Q: What does non-SCC DFTB (tight binding) give for orthorhombic tridymite (silica) in C2221 (-1% biaxial strain parallel to (100))?
A: The E(ε) − E(0) is 0.824 meV atom⁻¹ and the average in-plane stress (tensile positive) is -0.966 GPa.

Q: What does r2SCAN+rVV10 give for RuRhNiAl3 in P4mm?
A: The formation energy from the elements is -0.9 eV/atom.